Calculated properties

h-BN in P63/mmc, N on B's site next to interstitial H, at the measured lattice, charge -2, spin 1/2, about C1 symmetry, nucleus: B with 4 N at 1.48 to 1.51 Å, 1.5 Å from the atom with the most spin by r2SCAN on HSE06 geometries => CQ(¹¹B) -1.06 MHz, net unpaired spin inside the atomic Voronoi polyhedron -0.003 electrons